Calculated properties

LaAg2BiO2Se2 (P4mm) by r2SCAN with spin–orbit coupling (remark: The undoped crystal's own electrons and holes change the coefficient by 10 μV/K or more up to 10¹⁸ per cm³ at 600 K and up to 10²⁰ at 900 K, and the second set's often at heavier doping and lower temperature too. Those values, of which some even have their sign reversed, hang on the gap, and on giving electrons and holes the same relaxation time. r2SCAN usually makes a gap too narrow. HSE06 gives these bands a gap of 0.92 eV) → Seebeck coefficient S (undoped, DOS scattering, 300 K) -912 uV/K, Seebeck coefficient S (undoped, DOS scattering, 600 K) -441 uV/K, Seebeck coefficient S (undoped, DOS scattering, 900 K) -285 uV/K